Calculated properties

## Ni6GeSi2 (P-62m)
SevenNet-0 (machine-learned potential) results
C44: 68.29 GPa
ν (Hill average): 0.391
longitudinal wave speed c$_{L}$ in a polycrystal: 5.584 km/s
v$_{t}$ (polycrystal): 2.359 km/s
θ$_{D}$ from the mean sound velocity: 351.8 K

## SnO, sheet, -1.5% uniaxial strain along a shortest lattice vector
DFT-r2SCAN results
reciprocal of the direction-averaged inverse hole effective mass: 4.039 m0
strain energy: -0.033 meV per atom
uniaxial membrane stress (negative in compression): -0.015 N/m

## tetragonal ordered Cd$_{0.5}$Hg$_{0.5}$Te (P$\bar{4}$m2), +2% strain along [100], no Poisson relaxation
DFT-PBEsol results
computed band gap: 0.0 eV

## orthorhombic Ge$_{8}$SiC (Imm2), [100], [010] shear strain component = +3.38%
GFN1-xTB (tight binding) results
computed band gap: 0.0 eV